At the GGA-PBEsol level, the (100) surface of Hf2TaC3 (C2/m) (13.6 Å film) shows a γ_surf of 1.9 J/m^2. At the GGA-PBEsol level, FeNiTe2 (P-3m1, trigonal) shows a lattice constant a of 3.891 Å, a unit-cell edge length c of 5.213 Å, a density of 8.982 g/cm3, a mean nearest-neighbour distance of 2.576 Å and a shortest interatomic distance of 2.566 Å. According to GGA-PBEsol, the (101) facet of PaBr4 (I4_1/amd, tetragonal) (5.9 Å thick layer) has an E_vac − E_F of 4.7 eV. At the RPBE level, the (010) surface of CuIn2 (C2/m) (3.5 Å film) (remark: doubtful) shows a density of states within about 0.2 eV of the Fermi energy of 0.624 states/eV per atom.